DFT results

With QSGW with the vertex, we obtain for KTaO3 (space group Pm-3m) (on the r2SCAN structure) a calculated energy gap of 4.56 eV. Experimentally, KTaO3 (Pm-3m) has a band gap of 3.65 eV (perovskite, cubic, 77 K, second of two analyses, Faraday effect).